GGA-PBE predicts that tetragonal SmSiO₂N [P4/mmm, No. 123] has an elastic shear modulus of 166 GPa and an elastic modulus of 403 GPa.

r²SCAN predicts that orthorhombic V₃MnB₂ [Amm2, No. 38] has an elastic shear modulus of 167 GPa and an elastic modulus of 370 GPa.

r2SCAN+rVV10 gives triclinic FeAl₄(PO₄)₅ [P1̄, No. 2] an elastic shear modulus of 17 GPa and an elastic modulus of 40 GPa.

r2SCAN+rVV10 predicts that Bi2Hg2Te3 [P-3m1] has an elastic shear modulus of 10 GPa and an elastic modulus of 27 GPa.

r²SCAN gives ScNi4Sn [F-43m] an elastic shear modulus of 66 GPa and an elastic modulus of 175 GPa.

r²SCAN gives monoclinic NdCuS₂ [P2₁/c, No. 14] an elastic shear modulus of 42 GPa and an elastic modulus of 108 GPa.

r²SCAN predicts that cubic KCmPd₆ [Fm3̄m, No. 225] has an elastic shear modulus of 33 GPa and an elastic modulus of 90 GPa.

r2SCAN+rVV10 gives NaReO4 [I41/a] an elastic shear modulus of 19 GPa and an elastic modulus of 50 GPa.

r²SCAN predicts that hexagonal ScMgSi [P6̄2m, No. 189] has an elastic shear modulus of 57 GPa and an elastic modulus of 138 GPa.

r2SCAN+rVV10 predicts that rhombohedral Pb₂Mg₅Se₇ [R3̄m, No. 166] has an elastic shear modulus of 38 GPa and an elastic modulus of 95 GPa.

r²SCAN predicts that rhombohedral Ti₃TaP₄ [R3m, No. 160] has an elastic shear modulus of 103 GPa and an elastic modulus of 253 GPa.

r2SCAN+rVV10 predicts that K3AgCr2O8 [P-3m1] has an elastic shear modulus of 17 GPa and an elastic modulus of 44 GPa.